Simulation summary

Zn at the Cu Σ3 (111)[1-10] symmetric tilt GB (fcc), area per solute atom of 0.66 nm² / RPBE (remark: the same calculation in r2SCAN missed its lab check) / lowest segregation energy, referenced to a substitutional site in bulk Cu (negative values favour segregation): 0.00 eV